formula, symmetry, case, theory, remark, result
4H-SiC, -, "complex formed by a Si-site vacancy and a C antisite on the Si site, 4H polytype, charge -1, spin 3/2, on the hexagonal site of Si and the quasi-cubic site of Si, about Cs symmetry, nucleus: Si with 4 C at 1.87 to 1.92 Å, 1.88 Å from the atom with the most spin, mean of 2 alike", PBEsol on HSE06 geometries, -, net spin on the atom (in its Voronoi cell) 0.012 electrons
diamond cubic Si, -, "substitutional Sc impurity, charge 0, spin 1/2, about Cs symmetry, nucleus: Si with 4 Si at 2.35 to 2.36 Å, 3.39 Å from the atom with the most spin, mean of 3 alike", HSE06 hybrid DFT, sensitive to the k-mesh, net spin on the atom (in its Voronoi cell) 0.036 electrons; net s spin on the atom (in its PAW sphere) 0.003 electrons; net p spin on the atom (in its PAW sphere) 0.012 electrons; net d spin on the atom (in its PAW sphere) 0.003 electrons
alpha-quartz SiO2, P3221, "Si-site Ge, charge -1, spin 1/2, about C1 symmetry, nucleus: Si with 4 O at 1.60 to 1.64 Å, 2.97 Å from the atom with the most spin", DD-PBE0 on HSE06 geometries, "a lower, rearranged state exists", net spin on the atom (in its Voronoi cell) 0.002 electrons
zinc-blende SiGe, F-43m, "interstitial C, an ordered alloy, charge +1, spin 1/2, about C2v symmetry, nucleus: Ge with 1 C at 1.88 Å and 2 Si at 2.33 Å, 1.88 Å from the atom with the most spin", r2SCAN on HSE06 geometries, sensitive to the k-mesh, net spin on the atom (in its Voronoi cell) -0.003 electrons
β-Si3N4, P63/m, "interstitial Fe, charge +2, spin 2, about Ci symmetry, nucleus: Si with 4 N at 1.70 to 1.77 Å, 2.83 Å from the atom with the most spin, mean of 2 alike, the lower in isotropic coupling's size of 2 such", PBEsol on HSE06 geometries, -, net spin on the atom (in its Voronoi cell) -0.002 electrons
monoclinic HfO2, P21/c, "complex formed by an O-site vacancy and Hf-site Ti, charge 0, spin 1, on the O site with 3 Hf at a mean 2.08 Å, about C1 symmetry, nucleus: Hf with 7 O at 2.06 to 2.26 Å, 3.33 Å from the atom with the most spin", PBEsol on HSE06 geometries, -, net spin on the atom (in its Voronoi cell) 0.016 electrons
Si2N2O, Cmc21, "P on Si's site, charge 0, spin 1/2, about C1 symmetry, nucleus: Si with 1 O at 1.63 Å and 3 N at 1.71 to 1.72 Å, 2.98 Å from the atom with the most spin", HSE06 hybrid DFT, this charge is never the stable one, net spin on the atom (in its Voronoi cell) 0.012 electrons; net s spin on the atom (in its PAW sphere) -0.001 electrons; net p spin on the atom (in its PAW sphere) 0.002 electrons; net d spin on the atom (in its PAW sphere) 0.004 electrons
alpha-Al2O3, R-3c, "Si on Al's site next to a vacancy of O, charge 0, spin 1/2, about C1 symmetry, nucleus: Si with 3 O at 1.78 to 1.93 Å, part of the defect and with the most spin", PBEsol on HSE06 geometries, this charge is never the stable one, net spin on the atom (in its Voronoi cell) 0.257 electrons
zinc blende GaP, -, "P-site vacancy, charge -2, spin 1/2, about C2 symmetry, nucleus: P with 4 Ga at 2.36 to 2.39 Å, 6.39 Å from the atom with the most spin, mean of 2 alike", r2SCAN on HSE06 geometries, this charge is never the stable one, net spin on the atom (in its Voronoi cell) 0.015 electrons